Simulation summary

amorphous InGaZnO4 (cooled at 3 K/ps), In atom (with a share of the trapped electrons; neighbours O at 2.21, 2.23, 2.29, 2.33 and 2.60 Å; nearest metal Ga at 2.60 Å; 1.83 Å from the defect) at an O vacancy holding one H (charge -1; as H on metal; the missing O was bonded to 2 In and 1 Ga; nearest metals Ga at 1.5 Å, In at 1.8 Å, In at 2.3 Å, Zn at 3.1 Å and Zn at 3.2 Å)
functional: DFT-r2SCAN
remark: not checked against measurements; a learned potential made the glass; it may ionize in a larger cell; metals trap two of the electrons, and in HSE06 such forms are almost never as stable as charge +1; without the cell's charged background, about 0.2 eV higher per unit of positive charge; with the core hole its sign may differ
initial-state In 1s binding-energy shift (relative to its element's mean in the defect-free film): 0.25 eV
initial-state In 1s binding-energy shift (relative to the same atom without the defect): -0.04 eV